Calculations on a neutral S atom on N's site in InN(10-10) clean surface (1.61 nm² slab cell) with RPBE//r2SCAN+rVV10 (remark: r2SCAN+rVV10 missed its lab check; may include the trapping of the dopant's carrier) yield a segregation energy from the sixth atomic layer to the top atomic layer (negative if favourable) of -1.52 eV, a segregation energy from the sixth atomic layer to the second atomic layer (negative if favourable) of 0.11 eV, a segregation energy from the sixth atomic layer to the third atomic layer (negative if favourable) of -0.49 eV and a segregation energy from the sixth atomic layer to the fourth atomic layer (negative if favourable) of 0.02 eV.
With DD-RSH-CAM, we obtain for a N-on-O substitution (N(O)) in rhombohedral BaO3Ti (space group R3m, rhombohedral) a distance from the N atom to its nearest neighbour, O (charge +5) of 1.21 Å, a displacement of the N atom from the lattice site (charge +5) of 1.04 Å, a distance from the N atom to its nearest neighbour, O (charge +4) of 1.29 Å, a displacement of the N atom from the lattice site (charge +4) of 1.65 Å, a distance from the N atom to its nearest neighbour, O (charge +3) of 1.40 Å and a displacement of the N atom from the lattice site (charge +3) of 1.50 Å.
Calculations on AlNi (space group Pm-3m, cubic) (shear plane (001), shear direction [100], remaining stresses zero) with RPBE (remark: the same calculation in r2SCAN missed its lab check; in r2SCAN an instability sets in before the peak) yield an ideal shear strength (first peak of the true stress) of 17.2 GPa.
With r2SCAN+rVV10//rev-vdW-DF2, we obtain for CH2CHCH on Si-terminated NiSi2(111) with 7.8 O atoms per nm² preadsorbed (simulation cell of 1.15 nm² in the surface plane) (remark: the same calculation in rev-vdW-DF2 missed its lab check on clean surfaces; the surface itself rearranges; the layer rearranges into a lower form than its reference; the layer has a lower arrangement that the search missed; the search may have missed a lower arrangement of the layer; may include a further rebuilding of the surface) a formation energy (against CH4(g) and H2(g)) of 3.90 eV and a change in adsorption energy from the clean surface (positive if weaker) of 0.97 eV.